- monoclinic Tl₂AsPF₈ (space group No. 5): LDA mean electron effective mass 1.62 electron masses
- hexagonal ordered Mo₂BSn₀.₅Ge₀.₅ (space group No. 187): LDA formation energy -0.24 eV per atom
- tetragonal Rh₃ZnGa₂ (space group No. 123): r²SCAN (remark: without LO-TO splitting) highest zone-center phonon frequency 250 cm⁻¹
- monoclinic CoFI (space group No. 11): rVV10 volume 20.6 Å³ per atom
- hexagonal Ta₄Mo₃ (space group No. 191): HSE volume 17.3 Å³ per atom
- cubic Y₆InBiCO (space group No. 216): GGA-PBEsol formation energy -1.09 eV per atom
- orthorhombic RuNO₂F₆ (space group No. 65), at 6 GPa: CHGNet 0.3.0+D3(BJ) (machine-learned potential) (remark: without LO-TO splitting) highest zone-center phonon frequency 2448 cm⁻¹
- orthorhombic AgAlSeS (space group No. 24): GGA-PBEsol (remark: doubtful) hole mass (harmonic mean over directions) 0.539 m_e